## tetragonal Ca<sub>4</sub>GeTe<sub>5</sub> [#79]
PBEsol results
ε<sub>s</sub>: 20.7

## rhombohedral Ga<sub>4</sub>PAs<sub>2</sub>Sb [#160]
MACE-MPA-0 (machine-learned potential) results
bulk elastic modulus: 59 GPa